Calculated properties

GaAs in F-43m, ordered alloy with cadmium at a site fraction x = 1/8 on the gallium sublattice, neutral Ga7CdAs8 supercell, space group F-43m, uniaxial tension along [111], all other stress components relaxed
functional: RPBE
true tensile stress at 1% strain: 0.80 GPa
true tensile stress at 2.5% strain: 1.98 GPa
true tensile stress at 5% strain: 3.94 GPa
true tensile stress at 7.5% strain: 5.73 GPa
true tensile stress at 10% strain: 7.24 GPa
true tensile stress at 12.5% strain: 8.30 GPa

monoclinic HfO2 in P21/c, interstitial H next to interstitial H, net spin 1 μB at charge +1 and 0 μB at charge 0, in a metastable form at charge 0
functional: HISS
remark: one charge is never the lowest (negative U); a lower electronic state was found; the host also self-traps holes; such values missed their lab check
emission linewidth at 0 K for hole capture by the 0 charge state: 0.50 eV

gas-phase reaction SnH2(NHMe2) → SnH2 + HNMe2
functional: CCSD(T)//PBE0-D3(BJ)
remark: not checked against measurements
bond dissociation energy at 298 K (as an enthalpy): 104.6 kJ/mol

a-InGaZnO4 at a low density of 5.24 g/cm³, O atom (bonded to 1 In, 1 Ga and 1 Zn; 2.47 Å from the defect) at interstitial H (charge +1; as a hydroxyl; nearest metals Ga at 2.4 Å, In at 2.6 Å, Zn at 3.2 Å, Zn at 3.4 Å and Ga at 3.8 Å)
functional: HSE06 on r2SCAN geometries
remark: such values missed their lab check; a learned potential made the glass; the structure isn't a minimum in HSE06; the sign means little, as η is near 1
electric quadrupole coupling constant C_Q of the O-17 nucleus: -4.46 MHz

gas-phase reaction Al(CH3CH(CH2)CH3)2(EtCp) → Al(CH3CH(CH2)CH3)2 + EtCp
functional: CCSD(T)//PBE0-D3(BJ)
remark: not checked against measurements
ΔHr(T = 298 K): 335.5 kJ/mol

Ru (0001), bare, reaction tBuCOOH → C5H9O2* + H* (by C-H scission; tBuCOOH = pivalic acid), in-plane cell area 1.01 nm²
functional: optB88-vdW//r2SCAN+rVV10
remark: r2SCAN+rVV10 missed its lab check on barriers
activation barrier from the adsorbed state: 1.05 eV
TS energy relative to separated reactants: -0.07 eV

the reaction CH3OH* + Cl* → CH3O* + HCl* on Mo(111)
functional: harmonic transition-state theory on optB88-vdW//rev-vdW-DF2
remark: the same calculation in rev-vdW-DF2 missed its lab check on barriers; freeing the products takes more than this barrier; a lower minimum lies just before the saddle; no saddle was found on the path; a reactant or product has no intact minimum
log10 of the forward rate constant in site⁻¹ s⁻¹ at 200 °C and unit coverages: 1.5
log10 of the forward rate constant in site⁻¹ s⁻¹ at 300 °C and unit coverages: 3.8
log10 of the forward rate constant in site⁻¹ s⁻¹ at 400 °C and unit coverages: 5.5

Sb 6-mer on monolayer hexagonal BN, without surface reaction
functional: HSE06+D3(BJ)//r2SCAN+rVV10
remark: the same calculation in r2SCAN+rVV10 missed its lab check
energy of the heaped or upright form less the flat-lying form: -2.02 eV

one Ag atom on free-standing monolayer 1T-HfS2 with one S vacancy in the upper face
functional: HSE06+rVV10 on r2SCAN+rVV10 geometries
remark: not checked against measurements
energy barrier for penetration through the sheet from above, measured from the landing site: 3.37 eV
Ea for penetration of the sheet from below, from the landing site: 1.22 eV

MgI + I⁻ channel of DEA to gaseous MgI2
functional: r2SCAN-D4//ωB97X-D3(BJ)
remark: not checked against measurements
thermodynamic energy threshold E_thr at 0 K: 0.34 eV

amorphous SiO2 with 4.1 OH per nm², etch step (*O)SiCl3 + HCl(g) + H2O(g) → *OH + H2O(g) + SiCl4(g) (HCl breaking the last Si-O back bond, with H2O as the proton's relay; once the site has reacted with 2 HCl), at the Si that starts bonded to O at 1.61, Cl at 2.01, Cl at 2.03 and Cl at 2.04 Å, whose 1.61 Å bond breaks, 1.45 nm² cell
functional: transition-state theory on HSE06-D3(BJ)//r2SCAN+rVV10
remark: r2SCAN+rVV10 missed its lab check on barriers; a proton is already shared or passed in the adsorbed state; one patch of a glass that a learned potential made; one site of one small amorphous model; the products lie above the transition state; the surface is metastable, as it has a lower form
decadic logarithm of the barrier-crossing rate constant in s⁻¹ from the adsorbed state at 25 °C: -11.2
decadic logarithm of the barrier-crossing rate constant in s⁻¹ from the adsorbed state at 250 °C: -1.2
decadic logarithm of the barrier-crossing rate constant in s⁻¹ from the adsorbed state at 600 °C: 4.1

a-InGaZnO (In:Ga:Zn = 3:1:1), O atom (bonded to 3 In and 1 Zn; 3.99 Å from the defect) at interstitial H (charge +1; as a hydroxyl; nearest metals In at 2.6 Å, In at 2.6 Å, In at 2.8 Å, In at 2.9 Å and In at 3.1 Å)
functional: r²SCAN
remark: such values missed their lab check; a learned potential made the glass
electric quadrupole coupling constant C_Q of the O-17 nucleus: 3.01 MHz
EFG asymmetry parameter η: 0.19

C2/m β-Ga2O3 as a free-standing (100) film of 6 cation layers, 2×1 slab supercell, top and bottom each binding 2 H2O per 35 Å² cell, (hkl) in the 12.2 × 3.0 × 5.8 Å setting
functional: r2SCAN+rVV10
remark: not checked against measurements; sensitive to the arrangement of H
mean d(M–O_3c) on the higher-E_vac face: 1.91 Å
avg. O Bader charge (bound to 3 cations, higher-E_vac face): -1.30 e
avg. bond length of OH bound to 1 cation (higher-E_vac face): 1.93 Å
atoms-in-molecules (AIM) charge averaged over OH species bonded to 1 cation on the face with the higher-lying vacuum level: -0.68 e
average cation–OH bond length for OH coordinated to 2 cations on the higher-vacuum-level face: 1.98 Å
mean QTAIM charge of OH bonded to 2 cations at the surface with the higher vacuum energy level: -0.67 e

adsorbed CH3NCH on Al-terminated RuAl(100)
functional: optB88-vdW//rev-vdW-DF2
remark: the same calculation in rev-vdW-DF2 missed its lab check
ΔEf (vs. CH4(g), NH3(g), H2(g)): 1.65 eV

Cu2O(100) with 5.6 bridging OH per 100 Å² (model for the native oxide on copper), reaction Mo(C6H6)2 → C12H11Mo* + H* (by C-H scission), 1.43 nm² periodic slab, gas held at 10 Pa
functional: transition-state theory on HSE06-D3(BJ)//r2SCAN+rVV10
remark: r2SCAN+rVV10 missed its lab check on sticking probabilities; a by-product's leaving isn't counted; a lower path may exist; a structure isn't fully relaxed; the product can fall back, so it assumes a further step that takes 1 s
log10 of the site-normalized net reaction rate in s⁻¹ at 150 °C, with competing channels neglected: -10.6
log10 of the site-normalized net reaction rate in s⁻¹ at 250 °C, with competing channels neglected: -8.5
log10 of the site-normalized net reaction rate in s⁻¹ at 350 °C, with competing channels neglected: -7.0
log10 of the site-normalized net reaction rate in s⁻¹ at 450 °C, with competing channels neglected: -6.0

O-site vacancy in 2:1 Ga:Zn amorphous oxide (cation atomic ratio), Fermi level at the conduction band edge, relative to ½O2
functional: r²SCAN
remark: a learned potential made the glass; not checked against measurements
std. dev. over samples of E_f at the most stable site, charge +2: 0.28 eV
std. dev. over samples of E_f at the most stable site, charge 0: 0.16 eV